DFT results

formula & space group & method & average distance from Se to its 5 nearest neighbors [angstrom] \\
\hline
Ti3TeSe & Cmcm & r2SCAN+D3(BJ) & 2.600 \\
Zr2TeSe & Imma & r2SCAN+D3(BJ) & 2.777 \\